{"formula": "(010) surface of YF3", "case": "top Y atom (originally bonded to 8 F) carrying 1 I (the surface has 1 F fewer), 1.66 nm² cell", "xc": "r²SCAN+rVV10", "atomic charge of Y from Bader analysis [e]": 2.38, "distance the Y atom is displaced outwards [angstrom]": -0.01, "shortest Y–surface bond length [angstrom]": 2.22, "number of remaining Y–surface bonds": 7}